First-principles data

We ran DFT (r2SCAN) on a Zn atom (neighbours O at 1.99, 2.00 and 2.02 Å; H at 1.57 Å; nearest metal In at 3.06 Å; 1.57 Å from the defect) at interstitial H (charge -1; as H on metal; nearest metals Zn at 1.6 Å, In at 2.1 Å, In at 2.9 Å, In at 3.0 Å and In at 3.1 Å) in a-In–Ga–Zn–O with cation ratio In:Ga:Zn = 4:2:3 (remark: not checked against measurements; a learned potential made the glass; usually not the lowest form at this charge; without the cell's charged background, about 0.2 eV higher per unit of positive charge; with the core hole its sign may differ) and found that its Zn 1s XPS binding energy shift (initial-state approximation) referenced to the mean of all Zn sites in the defect-free film is 0.48 eV and its Zn 1s binding energy shift in the initial-state approximation, relative to the same atom without the defect is 0.20 eV. When a Zn atom (bonded to 5 O; 3.95 Å from the defect) at an O vacancy (charge +2; the missing O was bonded to 1 In and 2 Ga; nearest metals Ga at 2.2 Å, In at 2.6 Å, Ga at 3.0 Å, Zn at 3.4 Å and In at 3.5 Å) in a-In–Ga–Zn–O with cation ratio In:Ga:Zn = 1:3:2 is calculated with DFT (r2SCAN) (remark: not checked against measurements; a learned potential made the glass; includes a lasting rearrangement of the glass; without the cell's charged background, about 0.2 eV higher per unit of positive charge; with the core hole its sign may differ), the Zn 1s XPS binding energy shift (initial-state approximation) referenced to the mean of all Zn sites in the defect-free film is 0.29 eV and the Zn 1s binding energy shift in the initial-state approximation, relative to the same atom without the defect is 0.15 eV. We ran DFT (r2SCAN) on a Zn atom (bonded to 3 O; 3.60 Å from the defect) at an O vacancy holding one H (charge -1; as H on metal; the missing O was bonded to 2 In and 1 Zn; nearest metals In at 1.4 Å, In at 2.4 Å, Zn at 2.6 Å, Ga at 3.1 Å and In at 3.7 Å) in low-density non-crystalline InGaZnO4 (mass density 4.75 g/cm³) (remark: not checked against measurements; a learned potential made the glass; metals trap two of the electrons, and in HSE06 such forms are almost never as stable as charge +1; without the cell's charged background, about 0.2 eV higher per unit of positive charge; with the core hole its sign may differ) and found that its Zn 1s XPS binding energy shift (initial-state approximation) referenced to the mean of all Zn sites in the defect-free film is 0.12 eV and its Zn 1s binding energy shift in the initial-state approximation, relative to the same atom without the defect is 0.03 eV. When a Zn atom (bonded to 4 O; 3.59 Å from the defect) at an O vacancy holding two H (charge +2; as one H on metal and a hydroxyl; the missing O was bonded to 1 Ga and 3 Zn; nearest metals Ga at 1.9 Å, Zn at 1.9 Å, Zn at 2.1 Å, Zn at 2.8 Å and Zn at 3.3 Å) in amorphous Ga-Zn oxide (Ga:Zn = 1:2) is calculated with DFT (r2SCAN) (remark: not checked against measurements; a learned potential made the glass; without the cell's charged background, about 0.2 eV higher per unit of positive charge; with the core hole its sign may differ), the Zn 1s XPS binding energy shift (initial-state approximation) referenced to the mean of all Zn sites in the defect-free film is 0.18 eV and the Zn 1s binding energy shift in the initial-state approximation, relative to the same atom without the defect is 0.32 eV.